Formula, Case, Method, Remark, XPS chemical shift of Mg 2p3/2 from the substrate component [eV], ΔBE_initial(Mg 2p3/2) vs. substrate peak [eV], "Mg 2p3/2 XPS shift due to final-state effects, measured from the substrate's own peak [eV]"
pristine MgO(100), "surface Mg atom (bonded to 5 O, and to N of the adsorbate; 0.1 Å above the adsorbate-free surface's top heavy atom; Mg-O 2.07 to 2.22 Å, Mg-adsorbate N 2.18 Å; one of 2 alike) beside intact adsorbed W(NtBu)2(NMe2)2, coverage 0.57 per nm²", r2SCAN ΔSCF on r2SCAN+rVV10 geometries, "its lab check passed, but had no case like this", 0.16, 0.16, 0.00